Calculated properties

| compound | system | functional | remark | result |
|---|---|---|---|---|
| HfCp(NMe2)3 adsorbed on aminated monoclinic HfO2(001), with 3.8 bridging NH2 and 3.8 bridging OH per nm² | coverage 0.95 per nm², intact | r2SCAN+rVV10 | the surface is metastable, as it has a lower form | shortest donor-H-to-acceptor distance in N-H···N hydrogen bonds from the surface 2.31 Å; maximum change in Hf–C bond length upon adsorption -0.044 Å; maximum change in Hf–N bond length upon adsorption 0.021 Å |
| EtOH adsorbed on AlN(10-10), with one OH on each top Al and one H on each top N | coverage 1.08 per nm², intact | r2SCAN+rVV10 | the surface is metastable, as it has a lower form | shortest H-bond donated by the adsorbate (O–H···O, H···acceptor distance) 1.64 Å; maximum change in O–H bond length upon adsorption 0.034 Å |
| EtSH adsorbed on α-quartz SiO2(10-10) with 7.6 vicinal silanols per nm² | coverage 0.76 per nm², intact | r2SCAN+rVV10 | - | minimum H-bond length, surface O-H···S (H···acceptor distance) 2.13 Å |